Calculated properties

Crystal; Space group; System; Method; Result
U3Fe2Si7; #10; substitutional zirconium on the uranium site (Zr_{U}) (next to 2 Fe and 12 Si), substitution level 1/6; PET-OMat-S (machine-learned potential); substitution energy E_sub 0.04 eV
ordered Mg0.25Hg0.5Zn0.25S(11-20) surface; #160; 6.0 Å thick film; DFT-PBEsol; surface energy σ 0.40 J m⁻²